First-principles data

Crystal & Space group & Theory & Frequency of the lowest Γ-point optical mode (negative values denote imaginary frequencies) [cm-1] \\
\hline
MgAgBi & F-43m & LDA & 124.0 \\